Computed values

MS0 predicts that the (100) facet of Cs2CuAuCl6 (I4/mmm) (14.2 Å thick film) (remark: doubtful: the result may owe much to the strain of another method's geometry) has a calculated smallest valence-to-conduction band gap at the same k-point of 1.056 eV.

HSE12 gives the (010) facet of ordered Sc0.75In0.25N (Pmmn) (11.3 Å thick film) a calculated smallest valence-to-conduction band gap at the same k-point of 2.352 eV.

HSE gives the (11-20) facet of ordered Cd0.2Zn0.8Se0.8Te0.2 (R3m) (8.2 Å thick film) a calculated smallest valence-to-conduction band gap at the same k-point of 2.448 eV.

N12-SX predicts that the (110) surface of Cd2OTe (I-42d) (8.2 Å film) has a calculated smallest valence-to-conduction band gap at the same k-point of 1.437 eV.

HSE predicts that the (11-20) facet of ordered CdS0.75Te0.25 (R3m) (8.5 Å thick film) has a calculated smallest valence-to-conduction band gap at the same k-point of 2.215 eV.

HSE12s gives gamma′-gallium(II) selenide a calculated smallest valence-to-conduction band gap at the same k-point of 1.810 eV. Experiment gives GaSe (ε, P-6m2) a smallest direct gap of 2.03 eV (single crystal, optical absorption).

HISS predicts that ordered PbS0.2Se0.6Te0.2 (I4mm) has a calculated smallest valence-to-conduction band gap at the same k-point of 0.939 eV and a harmonic average of the effective mass of holes over crystal directions of 0.232 mₑ.

HSE12 gives the (110) facet of Sc3MoN4 (P2/c) (7.9 Å thick film) a calculated smallest valence-to-conduction band gap at the same k-point of 0.914 eV.